First-principles data

Within r2SCAN+rVV10, a surface Pd atom (bonded to H and 9 Pd; level with the adsorbate-free surface's top heavy atom; one of 2 alike) beside reacted SiH(NMe2)3 (split into C6H18N3Si (on Pd) and H (on Pd)) on bare Pd(111) slab (coverage 0.95 × 10¹⁴ cm⁻²) (remark: other products may be lower) is found to have an interatomic distance between bonded Pd and H atoms of 1.79 Å, a minimum bond distance r_min(Pd–Pd) of 2.70 Å and a largest bond length d(Pd–Pd) of 2.83 Å.